Computed values

Compound, Symmetry, Case, Theory, Remark, Result
Ru2Al3, I4/mmm, "palladium diffusing by the vacancy mechanism, replacing ruthenium, with a ruthenium-site vacancy as its partner", optB86b-vdW on r2SCAN geometries, not checked against measurements; an upper bound; activation energies built on it missed their lab check, "Em in the (001) plane 3.20 eV; upper bound on the migration barrier for three-dimensional diffusion 6.44 eV; maximum saddle-point energy of the dopant-moving jumps, with the lowest dopant–vacancy pair as zero 2.47 eV"
IrAl, Pm-3m, "molybdenum diffusing by the vacancy mechanism, replacing aluminum, with an aluminum-site vacancy as its partner", RPBE on r2SCAN geometries, not checked against measurements; activation energies built on it missed their lab check, "barrier to long-range 3D migration 3.12 eV; maximum saddle-point energy of the dopant-moving jumps, with the lowest dopant–vacancy pair as zero 3.12 eV"